DFT results

HSE06 hybrid DFT run on tetragonal Tm2Ge2O7 (remark: 4f levels left out) finished: calculated smallest direct gap = 5.78 eV
r2SCAN meta-GGA run on monoclinic TaNi3 finished: plasma frequency = 2.74 eV, root-mean-square Fermi velocity = 2.80 ×10⁵ m/s, product of resistivity and mean free path = 20.9 ×10⁻¹⁶ Ω m², minimum plasma energy ħω_p = 2.11 eV, largest intraband plasma frequency = 3.40 eV, figure of merit ρλ along the optimal transport axis = 13.9 ×10⁻¹⁶ Ω m²
r2SCAN+rVV10 run on C12H11IN2O (space group P-1) finished: effective mass of holes at 15° to the a-axis = 3.6 m_e, hole mass mh at 26 degrees from [11−1] = 7.4 m_e, hole mass mh at 8 degrees from [1−1−1] = 13 m_e
r2SCAN+rVV10 run on C14H12CuN6O2S2 (space group P-1) finished: electron occupation of the 2p subshell per nitrogen atom = 3.7, barycentre of the filled part of the N 2p band referenced to the valence band edge Ev = -5.00 eV, electron occupation of the 1s subshell per hydrogen atom = 0.6, barycentre of the filled part of the H 1s band referenced to the valence band edge Ev = -7.05 eV, electron occupation of the 3p subshell per sulfur atom = 4.4, barycentre of the filled part of the S 3p band referenced to the valence band edge Ev = -2.08 eV
r2SCAN+rVV10 run on Cs4Pa3USe12 (space group Im-3m) finished: ΔHf = -1.60 eV atom⁻¹
r2SCAN with spin–orbit coupling run on C7H3NO6U (space group P21/c) finished: spin splitting of the valence band = 0.00 meV, valence-band spin-splitting strength αv = 0.00 eV Å, spin splitting ΔCB = 0.00 meV, conduction-band spin-splitting coefficient α = 0.00 eV Å
HSE06 hybrid DFT run on TlBe2CrF8 (space group R-3) finished: calculated smallest direct gap = 5.06 eV, calculated E_gap with SO coupling = 5.00 eV
r2SCAN meta-GGA run on LiY3Rh2 (space group P-3m1) finished: optical reflectivity R at 450 nm = 37 %, optical reflectivity R at 550 nm = 45 %, optical reflectivity R at 633 nm = 54 %, optical reflectivity R at 650 nm = 54 %